DFT results

According to DFT (LDA), TiSnS4 (space group I-4) (+3% uniaxial strain along [001], other dimensions held) has a computed band-gap energy of 0.76 eV. At the DFT-HSE06 level, zinc-blende GaAs (space group F-43m) shows a computed band-gap energy of 1.03 eV. In experiments on GaAs (F-43m), the band gap is 1.42 eV (sphalerite, 298 K).